Simulation summary

Sc2Au3In in P-3m1, neutral Sc-on-In antisite, 36-atom cell by DFT (r2SCAN) -> mean radial displacement of the defect's first coordination shell (positive outward) -0.051 angstrom, maximum displacement of a host atom from its unrelaxed position 0.139 angstrom